Simulation summary

| Crystal | Case | Functional | Remark | Result |
|---|---|---|---|---|
| AP-bilayer GaTe of the GaSe type in AbbA BaaB stacking | sites lettered from the bottom, anions in capitals | optB86b-vdW | not checked against measurements; sensitive to the choice of valence shells | interlayer separation measured between the facing planes of atoms 3.456 Å |
| C substituting for O, with H added, near the a-Al2O3/a-InGaZn4O7 interface | 6.6 Å into the amorphous InGaZn4O7 from interface 1 | HSE06 | one site in one model; the passivant doesn't stay bonded at the defect; this method missed its lab check | isotropic C-13 HFC of the atom with the most spin, q = 0 72.8 MHz |
| sapphire (alumina) | V_Al-Hf_Al pair, charge 0, spin 1, about C1 symmetry, nucleus: Hf with 6 O at 1.90 to 2.25 Å, part of the defect, 3.48 Å from the atom with the most spin | r2SCAN on HSE06 geometries | the isotropic part lacks core polarization | ¹⁷⁷Hf Fermi contact hyperfine interaction -0.82 MHz; ¹⁷⁷Hf anisotropic hyperfine parameter b (A∥ = a + 2b) 0.05 MHz |
| the gas-phase protolysis ZnH(C2H5) + H2 → ZnH2 + C2H6 | - | ωB97M-V//ωB97X-D3(BJ) | - | enthalpy of reaction at 298 K -41.7 kJ mol⁻¹; Gibbs free energy change for the reaction at 100 °C and 1 bar -41.7 kJ mol⁻¹; Gibbs free energy change for the reaction at 200 °C and 1 bar -41.2 kJ mol⁻¹; Gibbs free energy change for the reaction at 300 °C and 1 bar -40.3 kJ mol⁻¹; Gibbs free energy change for the reaction at 400 °C and 1 bar -39.2 kJ mol⁻¹ |